First-principles data

Crystal & Space group & Method & Strongest infrared line wavenumber [cm⁻¹] & IR intensity of the most intense mode [km/mol] & sum of infrared (IR) band intensities [km/mol] & max. polar LO freq. [cm⁻¹] \\
\hline
Ba$_2$Ag$_2$AsP & No. 187 & r²SCAN+rVV10 and r²SCAN & 203 & 725 & 1873 & 231 \\
PbB$_4$O$_7$ & No. 31 & r2SCAN & 719 & 1734 & 13191 & 1333 \\
BaCeO3 & Imma & r2SCAN & 372 & 1218 & 6120 & 598 \\
defect chalcopyrite HgGa$_2$Se$_4$ & No. 82 & r²SCAN+rVV10 and r²SCAN & 234 & 511 & 1380 & 274 \\
LaAgMo2O8 & I-4 & r2SCAN & 778 & 3810 & 10312 & 896 \\
Zn4In2O7 & P63/mmc & r2SCAN & 321 & 3132 & 7182 & 759 \\
C$_2$H$_3$InO$_5$ & No. 122 & r²SCAN+rVV10 and r²SCAN & 1574 & 1118 & 5391 & 3627 \\
SrV(AsO$_4$)$_2$ & No. 12 & r²SCAN+U and HSE06 & 752 & 2384 & 11537 & 947 \\
Ga7Te10 & R32 & r²SCAN+rVV10 and r²SCAN & 174 & 474 & 2478 & 246 \\
cubic HgF$_2$ & - & r2SCAN & 192 & 675 & 675 & 339 \\
Mo3Se2S4 & P-6m2 & r²SCAN+rVV10 and r²SCAN & 294 & 97.6 & 180 & 465 \\
K$_2$C$_6$O$_4$Br$_2$·2H$_2$O & No. 14 & r²SCAN+rVV10 and r²SCAN & 3351 & 4484 & 13242 & 3685 \\